Simulation summary

Ga3MoO6 in P21/m, No. 11 | r²SCAN+U | highest magnetic moment on any atom 1.69 Bohr magnetons | magnetisation μ0M 0.00 T | ferromagnetic stabilization energy relative to the lowest competing magnetic order -101 meV per magnetic atom
Ni2Pd16B3 in C2/m, No. 12 | DFT-r2SCAN (remark: the magnetic order is undecided) | highest magnetic moment on any atom 0.86 Bohr magnetons | magnetisation μ0M 0.00 T | absolute value of the spin polarization at EF 0.00 % | ferromagnetic stabilization energy relative to the lowest competing magnetic order -1 meV per magnetic atom